Computed values

Task: estimate the r²SCAN+rVV10 result for Ta10Sb5As2Te (Pm, monoclinic).
Answer: G 68 GPa and elastic modulus (E) 173 GPa

Task: estimate the HSE06 result for RbKHfTaON3 (Pbca, orthorhombic).
Answer: calculated band gap 3.25 eV

Task: estimate the r2SCAN result for aluminum monosulfide (AlS) (P2/m, monoclinic) (temperature: 300).
Answer: lattice thermal conductivity κL in the c direction at room temperature from the phonon BTE with the r2SCAN functional 2.74 W m⁻¹ K⁻¹

Task: estimate the r²SCAN+rVV10 result for kyawthuite (BiSbO4) (C2/c).
Answer: B0 111 GPa